Computed values

Q: What does DFT-r2SCAN give for TiWAl10 (P312) (+1.5% biaxial strain in the (0001) plane) (remark: doubtful)?
A: The net spin moment is 0.10 Bohr magnetons per atom.

Q: What does HSE06+D3(BJ) give for trigonal TiPt2S5Se (P3m1)?
A: The theoretical bandgap energy is 0.60 eV.

Task: estimate the BEEF-vdW result for trigonal Ba3CaSn2O9 (P-3m1).
Answer: theoretical bandgap energy 0.00 eV

Q: What does DFT-r2SCAN give for CrPd12 (Im-3) (remark: not the ground state)?
A: The net spin moment is 0.04 Bohr magnetons per atom.